First-principles data

Ru(0001) with one hcp-bound O atom per four top-layer Ru atoms (2×2 periodicity), surface Ru atom (bonded to H and 9 Ru; 1.2 Å below the adsorbate-free surface's top heavy atom) beside intact adsorbed GaMe3, adsorbate coverage of 0.99 per nm² | PBEsol ΔSCF on r²SCAN+rVV10 geometries (remark: its lab check passed, but had no case like this; at best metastable, as a reacted form is lower) | Ru 3d5/2 core-level binding energy (CLBE, Fermi-level reference, aligned to one measured peak) 279.64 eV | ΔBE(Ru 3d5/2) vs. the substrate peak -0.35 eV